TlPdYb (No. 189); DFT-r2SCAN; mean Bader charge (Yb) 1.40 e; mean Bader charge (Pd) -1.02 e; mean Bader charge (Tl) -0.38 e
MnSrS2 (No. 14); DFT-HSE06; computed least direct gap 3.23 eV
Na2RbSbBr6 (No. 146); r²SCAN+rVV10; electron effective mass 6.20 electron masses
CeNCl (No. 166); r²SCAN+rVV10; electrons per atom (filled shells, Cl 3p) 5.3; band centre from the valence band top (filled shells, Cl 3p) -2.96 eV
Au6Pd6Ca (No. 71); DFT-r2SCAN; colour CIELAB (L*) 79; colour CIELAB (a*) 1; colour CIELAB (b*) 4; colour CIELAB (C*) 4
Ti2Cr3La3Ba2O15 (No. 65); r²SCAN+U; hole mass (along c) 3.3 m_e; hole mass (along a) 5.6 m_e
Sr2Ga7Sn (P-4m2); DFT-r2SCAN; electrons per atom (filled shells, Sn 5p) 2.6; band centre from the Fermi level (filled shells, Sn 5p) -3.81 eV
TiYB4 (No. 191); DFT-r2SCAN; states at the Fermi level per eV per atom of its element (Y 4d) 0.53; states at the Fermi level per eV per atom of its element (Ti 3d) 0.54; states at the Fermi level per eV per atom of its element (B 2p) 0.078
Ag3BO3 (No. 194); r²SCAN+rVV10; formation energy -0.95 eV per atom
HgCd2O2Cl2 (C2/m); DFT-r2SCAN; mean Bader basin volume (Hg) 24.8 Å³; mean Bader basin volume (Cd) 15.4 Å³; mean Bader basin volume (O) 14.1 Å³; mean Bader basin volume (Cl) 27.3 Å³
Fe2KRbCl8 (No. 12); r²SCAN+U+rVV10 shifted to the HSE06 gap; onset of direct absorption at 1 per μm 3.81 eV; computed onset above band gap 0.15 eV; onset of direct absorption at 10 per μm 3.91 eV; direct absorption at 589 nm 0.00 per μm; efficiency of an ideal solar cell 0.5 μm thick by direct absorption 0.3 %
Zn8Pt4Y (No. 139); DFT-r2SCAN; field gradient Vzz (Y) 4.05 ×10²¹ V/m²; field gradient's asymmetry (Y) 0.00